First-principles data

Calculations on the reaction ZnEt2 → ZnEt* + Et* (dissociative adsorption) on single sheet of h-BN (1.35 nm² cell) with r²SCAN+rVV10 (remark: charges from the smooth valence density) yield a Bader charge on the reacting B atom in the transition state of 2.17 e, a Bader charge on the reacting N atom in the transition state of -2.21 e, a Bader charge on the reacting Zn atom in the transition state of 0.93 e and a Bader charge on the reacting C atom in the transition state of -0.51 e.